Simulation summary

crystal  space group  case  method  result
RbGaS2  C2/c  -  r²SCAN  density 3.43 g/cm³; energy above competing phases -78 meV/atom; cohesive energy 3.62 eV/atom
Fe₂Er₃C₃  Pnma, #62  -  r²SCAN  density 8.98 g/cm³; energy above competing phases 93 meV/atom; states at Fermi level 0.29 per eV per atom
NbTaO₃F₃  R3m, #160  -  GGA-PBEsol  density 5.07 g/cm³; energy above competing phases 10 meV/atom; states at Fermi level 0.30 per eV per atom
ordered Cs₀.₅Na₀.₅GaSb₃.₅As₀.₅  Pmn2₁, #31  -  r2SCAN+rVV10  density 5.31 g/cm³; cohesive energy 2.83 eV/atom
AlHfAs  P4/nmm, #129  -  GGA-PBEsol  density 8.55 g/cm³; energy above competing phases 179 meV/atom; states at Fermi level 0.49 per eV per atom
ordered Ge₀.₅Si₀.₅As  R3m, #160  -  r2SCAN+rVV10  density 4.44 g/cm³; cohesive energy 3.80 eV/atom
Zr₂H₃Se  P3̄m1, #164  -  GGA-PBEsol  density 5.82 g/cm³; energy above competing phases 42 meV/atom; states at Fermi level 0.21 per eV per atom
Pt₂SrSi  R3̄m, #166  -  r²SCAN  density 9.89 g/cm³; energy above competing phases 144 meV/atom; cohesive energy 5.36 eV/atom; states at Fermi level 0.42 per eV per atom
Co₄YLu  P3̄m1, #164  no spin  r²SCAN  density 9.68 g/cm³; cohesive energy 4.53 eV/atom; states at Fermi level 0.81 per eV per atom
TlCs₂As₄P₃  Cc, #9  -  r2SCAN+rVV10  density 4.38 g/cm³; energy above competing phases 55 meV/atom; cohesive energy 2.99 eV/atom
MoSeS  P-3m1  -  r2SCAN+D4  density 5.89 g/cm³; energy above competing phases 11 meV/atom
V6MnFe3  R-3m  -  r²SCAN  density 7.00 g/cm³; energy above competing phases 65 meV/atom; cohesive energy 4.58 eV/atom; states at Fermi level 0.66 per eV per atom
BaPr3Cu4  R-3m  -  r2SCAN+rVV10  density 6.18 g/cm³; energy above competing phases 32 meV/atom; states at Fermi level 0.58 per eV per atom
AuAgSiSe₃  Cc, #9  -  r2SCAN+rVV10  density 6.50 g/cm³; energy above competing phases 83 meV/atom
Al₂ZnSiN₄  Pmn2₁, #31  -  r²SCAN  density 4.08 g/cm³; energy above competing phases -6 meV/atom; cohesive energy 5.36 eV/atom
TaMg₂LaN₄  P3₁21, #152  -  GGA-PBEsol  density 6.07 g/cm³; energy above competing phases 76 meV/atom